Simulation summary

Calculations on an O atom (bonded to 2 In and 2 Ga; 2.88 Å from the defect) at interstitial H (charge +1; as a hydroxyl; nearest metals In at 2.5 Å, In at 2.6 Å, In at 2.6 Å, In at 2.7 Å and Ga at 2.8 Å) in amorphous In-Ga-Zn oxide (In:Ga:Zn = 4:1:1) with DFT-r2SCAN (remark: such values missed their lab check; a learned potential made the glass) yield a nuclear quadrupole coupling constant C_Q of ¹⁷O of 1.03 MHz and an EFG asymmetry parameter η of 0.65.

With DFT-r2SCAN, we obtain for the Ti_Ni substitutional defect at the NiAl(110)/Ru(0001) coincidence-lattice interface (on the Ni site 1.3 Å from the interface, 1 solute atom per 0.93 nm², 8:15 surface cell match, 30° rotation, Ru strained by -0.2% and -2.2%) (remark: not checked against measurements; an idealized interface, with no sites tried inside the Ru) an E_seg vs. substitutional solute in bulk NiAl (E_seg < 0: segregation favored) of -1.96 eV.

Calculations on a C atom (in C5H7O2, which has no bond to the surface; bonded to O and 2 C; one of 2 alike) of reacted acetylacetone (enol) (split into C5H7O2 (with no bond to the surface) and H (on O)) on hydroxyl-terminated MgO(111) with 13.1 bridging OH groups per square nanometer (1.09 nm⁻² coverage) with r²SCAN+rVV10 (remark: other products may be lower) yield an interatomic distance between bonded C and O atoms of 1.26 Å, a minimum bond distance r_min(C–C) of 1.41 Å, a C-C bond length (max) of 1.51 Å and a height z (z = 0 at the top heavy atom of the adsorbate-free surface) of 3.1 Å.

Calculations on a bilayer of H-MoSeTe (Se-Mo-Te from the bottom) on H-MoSeTe (Te-Mo-Se from the bottom) in AbA BcB stacking (sites labeled bottom to top, uppercase for anions and lowercase for cations) with rev-vdW-DF2 (remark: not checked against measurements) yield an Ev vs. top-surface vacuum level of -4.396 eV and an EC − E_vac,top of -3.797 eV.

Calculations on the reaction Si-O + H2S → Si-SH + H-O of one molecule with one Si-O bond in organosilicate glass (SiCOH) with CH2 as a quarter of its bridges (modelled as Si32C16O48H32) (at one 1.64 Å bond picked for a low transition state, with the attacked Si bonded to 3 O and 1 C, and the leaving O to 2 Si at an angle of 135° to the bond) with r²SCAN+rVV10 (remark: the glass is a bond-switching model; rough, as the saddle's unstable mode wasn't resolved) yield a zero-point energy correction to the transition-state energy relative to the free gas and the empty glass of 0.09 eV.

Calculations on a nearest-neighbor Sn_C–O_C pair in diamond (carbon) (ground-state configuration in each charge state) with DFT-HSE06 yield a ΔV_rel (q = +1, EF = EV) of 18.0 Å3, a ΔV_rel (q = +1, EF = EC) of 18.8 Å3, a minimum dE_f/dε over defect orientations for biaxial tensile strain in the (001) plane, q = +1, EF at the VBM of -1017 meV/%, a (dE_f/dε_∥)_max over orientations, (001) biaxial strain, tension positive, q = +1, EF = E_VBM of -754 meV/%, a strain derivative of the defect formation energy for uniaxial stress along [110] (tensile strain positive), charge state +1, EF at the VBM, minimum over defect orientations of -600 meV/% and a maximum strain derivative of the defect formation energy over orientations, uniaxial tension along [110], charge state +1, Fermi level at the VBM of -317 meV/%.

Calculations on an O atom (bonded to 1 In and 2 Ga at 1.87 to 2.08 Å) in amorphous ternary oxide containing indium and gallium in a mole ratio of 1 to 2 (defect-free quenched configuration #6) with LAK on r²SCAN geometries (remark: such values missed their lab check; a learned potential made the glass) yield a nuclear quadrupole coupling constant C_Q of ¹⁷O of 5.24 MHz.

Calculations on the gas-phase abstraction Ru(PhEt)(chd) + F → Ru(cyclo[C(CHCH3)CHCHCHCHCH])(chd) + HF (PhEt: ethylbenzene, chd: 1,3-cyclohexadiene) with ωB97M-V//ωB97X-D3(BJ) yield a quantum tunnelling correction factor at 100 °C from the Eckart model for the highest transition state of 1, a quantum tunnelling correction factor at 200 °C from the Eckart model for the highest transition state of 1, a quantum tunnelling correction factor at 300 °C from the Eckart model for the highest transition state of 1 and a quantum tunnelling correction factor at 400 °C from the Eckart model for the highest transition state of 1.

With DFT-r2SCAN, we obtain for an O atom (bonded to 4 Zn; 3.11 Å from the defect) at an O vacancy holding one H (charge +1; as H on metal; the missing O was bonded to 1 In and 3 Zn; nearest metals Zn at 2.0 Å, Zn at 2.2 Å, In at 2.6 Å, Zn at 2.7 Å and Zn at 3.2 Å) in amorphous ternary oxide containing indium and zinc in a mole ratio of 1 to 5 (remark: not checked against measurements; a learned potential made the glass; without the cell's charged background, about 0.2 eV higher per unit of positive charge; with the core hole its sign may differ) an O 1s binding energy shift without final-state effects, relative to the O average in the defect-free film of -0.23 eV and an O 1s binding energy shift in the initial-state approximation, relative to the same atom without the defect of -0.01 eV.

Calculations on the gas-phase dissociative electron attachment e⁻ + Si(OMe)3(Me-amd) → Si(OMe)2(Me-amd) + OCH3⁻ (Me-amd: N,N'-dimethylacetamidinato) with PBE0-D3(BJ)//ωB97X-D3(BJ) (remark: not checked against measurements) yield a thermodynamic threshold energy at 0 K of 3.03 eV.

Calculations on an O atom (bonded to 3 In and 1 Zn; 3.37 Å from the defect) at an O vacancy holding one H (charge +1; as H on metal; the missing O was bonded to 2 In and 2 Zn; nearest metals Zn at 1.8 Å, Zn at 2.0 Å, In at 2.1 Å, In at 3.0 Å and In at 3.7 Å) in amorphous ternary oxide containing indium and zinc in a mole ratio of 2 to 1 with DFT-r2SCAN (remark: not checked against measurements; a learned potential made the glass; includes a lasting rearrangement of the glass; without the cell's charged background, about 0.2 eV higher per unit of positive charge; with the core hole its sign may differ) yield an O 1s binding energy shift without final-state effects, relative to the O average in the defect-free film of 0.39 eV and an O 1s binding energy shift in the initial-state approximation, relative to the same atom without the defect of 0.05 eV.

Calculations on the reaction Si-O + NH3 → Si-NH2 + H-O of one molecule with one Si-O bond in a-SiOₓ (x = 1.5, Si44O66 model) (at a typical Si–O–Si linkage of 165°, breaking bond 1.61 Å, target Si bonded to 4 O, leaving O to 2 Si) with rev-vdW-DF2 on r²SCAN+rVV10 geometries (remark: not checked against measurements; the glass is a bond-switching model; other bonds change too) yield an insertion energy of the intact molecule from the gas phase to a site beside the bond in the empty glass of -0.58 eV.